1. FeCo₉Pt₂ (P3m1), (11-20)-plane biaxial strain: +3%: GGA-PBEsol magnetic moment 1.55 μ_B/atom
2. K₂TaRuO₆ (Fm-3m): MS2 (remark: not the ground state) magnetic moment 0.26 μ_B/atom